DFT results

Calculations on Mo(111) (8.1-Å-thick slab) with revPBE (remark: doubtful: it includes the strain energy of another functional's geometry) yield a surface energy of 2.92 J m⁻². When Mo (Im-3m) is measured, the mean surface energy is 2.6 J/m². With GGA-PBE, we obtain for MnZn3(0001) in P63/mmc, hexagonal (4.3-Å-thick slab) a surface energy of 0.96 J m⁻². Calculations on TaNbSe8(100) in P422, tetragonal (17.7-Å-thick slab) with GGA-PBE (remark: doubtful: it includes the strain energy of another functional's geometry) yield a surface energy of 0.02 J m⁻². With GGA-PBE, we obtain for CsAuBr3 perovskite(100) in I4/mmm, tetragonal (7.9-Å-thick slab) a surface energy of 0.08 J m⁻². Calculations on Ni3Sn(100) in Pmmn, orthorhombic (4.3-Å-thick slab) with MACE-MPA-0 (machine-learned potential) yield a surface energy of 1.26 J m⁻². With PET-MAD-S 1.6 (machine-learned potential), we obtain for W6Mo(110) in C2/m, monoclinic (8.7-Å-thick slab) a surface energy of 3.75 J m⁻². With GGA-PBE, we obtain for SnSi2(110) in I41/amd, tetragonal (8.7-Å-thick slab) (remark: doubtful: it includes the strain energy of another functional's geometry) a surface energy of 0.89 J m⁻². With GGA-PBEsol, we obtain for Fe5CoNi2(010) in Cmm2, orthorhombic (7.7-Å-thick slab) a surface energy of 2.67 J m⁻². Calculations on Li2ClBr(110) in P4/mmm, tetragonal (5.3-Å-thick slab) with GGA-PBEsol (remark: doubtful: it includes the strain energy of another functional's geometry) yield a surface energy of 0.20 J m⁻². Calculations on Pb4SnS3Te2(010) in I4mm, tetragonal (12.5-Å-thick slab) with r²SCAN+rVV10 (remark: doubtful: it includes the strain energy of another functional's geometry) yield a surface energy of 0.21 J m⁻². With GGA-PBEsol, we obtain for face-centered cubic Ru(111) (6.5-Å-thick slab) a surface energy of 2.67 J m⁻². With PET-OMat-S (machine-learned potential), we obtain for LaB5P(110) in P4mm, tetragonal (11.9-Å-thick slab) (remark: doubtful: the cells may differ in a second way, such as a distortion that only some of them made, so their differences needn't come from the stated change) a surface energy of 1.23 J m⁻². With PET-OMat-S (machine-learned potential), we obtain for TaC(110) in F-43m, cubic (10.1-Å-thick slab) a surface energy of 2.02 J m⁻². As measured, TaC (phase not stated) has a mean surface energy of 1.29 J/m² (1373 K). Calculations on AlGa5P6(010) in Cm, monoclinic (5.8-Å-thick slab) with GGA-PBE yield a surface energy of 0.78 J m⁻². Calculations on cubic BAs(110) in F-43m, cubic (8.4-Å-thick slab) with LDA (remark: doubtful: it includes the strain energy of another functional's geometry) yield a surface energy of 1.83 J m⁻². Calculations on NaCl-type LaTe(110) (11.3-Å-thick slab) with LDA (remark: doubtful: it includes the strain energy of another functional's geometry) yield a surface energy of 0.86 J m⁻². Calculations on Ta2Nb3CN4(110) in I4/mmm, tetragonal (6.6-Å-thick slab) with r²SCAN (remark: doubtful: it includes the strain energy of another functional's geometry) yield a surface energy of 1.54 J m⁻². Calculations on GeSiO4(100) in P21, monoclinic (4.3-Å-thick slab) with SevenNet-l3i5+D3(BJ) (machine-learned potential) yield a surface energy of 0.56 J m⁻². Calculations on Ru3RhCo2Al6(100) in P2/m, monoclinic (18.6-Å-thick slab) with MACE-MPA-0 (machine-learned potential) yield a surface energy of 2.36 J m⁻². Calculations on the (11-20) surface of CuPt-ordered In2PAs in R3m (6.3 Å film) with PET-OMat-S (machine-learned potential) yield a surface energy of 0.53 J m⁻². With MACE-MPA-0 (machine-learned potential), we obtain for Mo3InSe3(0001) in P63/m, hexagonal (9.0-Å-thick slab) a surface energy of 0.75 J m⁻². Calculations on TiAl3-type TaPd3(100) (3.9-Å-thick slab) with SevenNet-0 (machine-learned potential) yield a surface energy of 1.50 J m⁻². With GGA-PBE, we obtain for VCo2Sn(110) in Fm-3m, cubic (6.4-Å-thick slab) a surface energy of 1.59 J m⁻². With GGA-PBE, we obtain for the (010) surface of PtPdGeSi in P21/m (7.2 Å film) a surface energy of 1.21 J m⁻².